1. Au3NbSe4 (P-43m): PBE lattice constant a 6.127 Å, density 7.216 g/cm³, mean distance to the nearest neighbour 2.554 Å, mean distance from Se to its 4 nearest neighbours 2.589 Å